Cs4Mg3F10 (cesium magnesium fluoride) (Cmce, #64) by DFT (r2SCAN) => K0 40 GPa